Simulation summary

compound; symmetry; functional; calculated lowest direct bandgap [eV]; calculated band gap with SOC [eV]
SnAl₂ZnP₄; I4̄2m; hybrid DFT (HSE06); 2.28; 1.98